Calculated properties

Within ωB97X-D3(BJ), gaseous Hf(CF3)(NMe2)3⁻ (doublet, anion of: tris(dimethylamido)(trifluoromethyl)hafnium) (remark: the ion is at best metastable) is found to have a centre-to-ligand Hf–C distance of 2.447 angstrom, a min. Hf-N distance (centre to ligand) of 2.065 angstrom, a longest Hf(center)–N(ligand) distance of 2.118 angstrom, a minimum bond angle θ(C–Hf–N) of 92 degrees, a largest carbon–hafnium–nitrogen bond angle of 154 degrees and a narrowest N–Hf–N angle of 98 degrees.
Within ωB97X-D3(BJ), the gas-phase reaction Hf(CH3)2Cp2 + Si(NH2)4 → Hf(CH3)2(NH2)Cp + Si(NH2)3(cyclo[CHCHCHCHCH]) (second reactant: a molecular model of an amino group; surface modeled: silicon nitride) is found to have a Hf–C interatomic distance for the bond that reacts in the first reactant of 2.50 angstrom, a Hf-C Mayer BO (reacting bond, reactant 1) of 1.67, a Hirshfeld partial charge on the Hf atom of the first reactant of 0.53 e, a length of the silicon–nitrogen bond that reacts in the second reactant of 1.72 angstrom, a MBO(Si–N) for the reacting bond in the second reactant of 1.18 and a Hirshfeld atomic charge q(Si) in the second reactant of 0.46 e.